Computed values

Task: estimate the r2SCAN result for 1:2 ordered perovskite Ba₃ZnTa₂O₉.
Answer: mean atomic volume 13.8 A^3/atom

Task: estimate the r2SCAN+rVV10 result for tetragonal CuGaGeTe₄ (I4̄).
Answer: mean atomic volume 29.0 A^3/atom

Task: estimate the r2SCAN+rVV10 with the gap of G₀W₀@r2SCAN, with independent particles result for defect chalcopyrite HgIn₂Te₄ (gap: G0W0).
Answer: largest principal refractive index in the long-wavelength limit 3.04 and single-oscillator energy E0 3.7 eV

Q: What does AMSET without the carriers' screening of phonons (r2SCAN's bands fitted to HSE06's, with spin-orbit coupling) give for monoclinic Sr₄Cu₂O₇ (P2₁/c)?
A: The p-type carrier mobility at 600 K computed with AMSET is 1 cm²/(V s), the p-type PF_max (AMSET, 600 K) is 1.6 μW/(cm K²), the thermoelectric power from AMSET for 10¹⁹ holes/cm³ at 600 K is 501 uV/K, the figure of merit zT at 600 K and optimal hole doping, using an assumed value of κl is 0.09, the hole mobility μh at 600 K along the second-highest-mobility axis (AMSET) is 1 cm²/(V s) and the hole POP scattering rate at 600 K (undoped crystal) is 355.5 per ps.

Task: estimate the r2SCAN+rVV10 result for orthorhombic MgHg₂Se₃ (Imm2).
Answer: theoretical direct gap Eg^dir 0.49 eV

Task: estimate the r2SCAN+rVV10 result for tetragonal MgIn₂S₄ (P4₁22) (temperature: 300, grain: 50).
Answer: lattice thermal conductivity along the c axis at 300 K (BTE, r2SCAN) 6.19 W/m·K and lattice thermal conductivity relative to bulk for a grain size of 50 nm at 300 K (dispersion-corrected r2SCAN) 31.4 %

Task: estimate the PBEsol result for orthorhombic ScGe (Cmcm).
Answer: resistivity of a square wire of width 8 nm at 300 K 15.4 μΩ cm

Q: What does r2SCAN give for orthorhombic ZnGeAsP (I2₁2₁2₁)?
A: The r2SCAN Boltzmann-transport lattice thermal conductivity κl along the best-conducting direction at 300 K is 23.24 W/m·K and the lattice thermal conductivity enhancement on isotopic purification at 300 K (r2SCAN) is 4.1 %.